Simulation summary

Within PBE, Ge2BiSbTe5 (Cm, No. 8) (remark: doubtful: it includes the strain energy of another functional's geometry) is found to have a mixing energy relative to Ge2Bi2Te5 and Ge2Sb2Te5 in the Cm structure of 1.757 meV/atom.